Calculated properties

| crystal | space group | system | theory | distance between the Ge-Ge neighbours that the load stretches most (at 12.5% tensile strain) [Å] | distance between the Ge-Ge neighbours that the load stretches most (at 15% tensile strain) [Å] | distance between the Ge-Ge neighbours that the load stretches most (at 17.5% tensile strain) [Å] | distance between the Ge-Ge neighbours that the load stretches most (at 20% tensile strain) [Å] |
|---|---|---|---|---|---|---|---|
| germanium | Fd-3m | ordered alloy with tin at a site fraction x = 1/16 on the germanium sublattice, electrically neutral R3m cell of Ge15Sn, tensile test along [111], fully relaxed apart from the imposed strain | r²SCAN | 2.774 | 2.849 | 2.967 | 3.098 |